Calculations on double perovskite Ba2YSbO6 [Fm-3m] with PBEsol yield a median of the energy distribution of optical transitions of 8.643 eV.

Calculations on Ir₈Te₅S₇ [No. 1] with M11-L yield a median of the energy distribution of optical transitions of 3.695 eV.

With PBEsol, we obtain for double perovskite strontium aluminum tantalate (+1% [110] uniaxial strain) a median of the energy distribution of optical transitions of 8.880 eV, a total energy per atom referenced to zero strain of 0.958 meV/atom and an applied uniaxial stress (σ > 0 for tension) of 2.828 GPa.

Calculations on alpha-SnSe [Pnma] (+3.6% shear strain between [100] and [010]) with HSE06+BSE yield a median of the energy distribution of optical transitions of 2.877 eV.

With r2SCAN, we obtain for Li₄SnSiS₆ [No. 1] (+1.5% [100] uniaxial strain) a median of the energy distribution of optical transitions of 7.040 eV, a total energy per atom referenced to zero strain of 0.623 meV/atom and an applied uniaxial stress (σ > 0 for tension) of 0.751 GPa.

With r2SCAN, we obtain for Ag₂CaSiS₄ [No. 31] (+3% biaxial strain parallel to (001), zero out-of-plane strain) a median of the energy distribution of optical transitions of 6.229 eV, a total energy per atom referenced to zero strain of 15.02 meV/atom and an average in-plane stress (σxx + σyy)/2 (tensile > 0) of 3.337 GPa.

Calculations on the rubidium scandium gallium fluoride RbScGaF₇ [No. 38] with HSE06 yield a median of the energy distribution of optical transitions of 15.76 eV.

With HSE06+BSE, we obtain for silicon(IV) chloride [No. 217] (external pressure of 0.5 GPa) a median of the energy distribution of optical transitions of 9.772 eV.

With PBEsol, we obtain for Sr₂GeS₃ [No. 15] a median of the energy distribution of optical transitions of 4.615 eV.

With PBEsol, we obtain for GaAlSbAs [No. 25] a median of the energy distribution of optical transitions of 3.411 eV.

Calculations on cesium hexafluororhenate(IV) [No. 164] with r2SCAN yield a median of the energy distribution of optical transitions of 13.34 eV.

Calculations on ScB3N4 [Amm2] (Ima2 order) with HSE06 yield a median of the energy distribution of optical transitions of 8.650 eV.